Computed values

Q: What does DFT-PBE give for InGaBiI (space group P63mc) (remark: doubtful)?
A: The DOS near E_F (about ±0.2 eV) is 0.100 states/eV per atom.

Q: What does DFT-PBEsol give for a film with its surfaces parallel to the (0001) planes of Hg3Li (about 7 Å thick) (remark: doubtful)?
A: The DOS near E_F (about ±0.2 eV) is 0.438 states/eV per atom.

Task: estimate the rVV10 result for 1T-PtSe2 (space group P-3m1).
Answer: DOS near E_F (about ±0.2 eV) 0.235 states/eV per atom

Task: estimate the r2SCAN+SOC result for LaBC (space group I4mm).
Answer: DOS near E_F (about ±0.2 eV) 0.410 states/eV per atom and average v_F 2.346 10⁵ m/s